Computed values

[r2SCAN+rVV10] ordered GeS0.25Se0.75 in P21, phosphorus incorporated on the sulfur sublattice (PS), 1 in 4: substitutional energy = 1.61 eV